Calculated properties

We ran r²SCAN on a nearest-neighbor Sn_Ge–Li_i pair in germanium (Ge) (defect charge +1, lattice constants taken from experiment) (remark: such values missed their lab check; one k-point can split like atoms by about 0.3 eV) and found that its initial-state chemical shift of the germanium 2p binding energy for one atom 5.9 Å from the centre of the defect, referenced to the perfect lattice is 0.27 eV.